cubic In4AsSe3 (Pm-3m, No. 221)
functional: DFT-r2SCAN
energy of formation: -0.49 eV/atom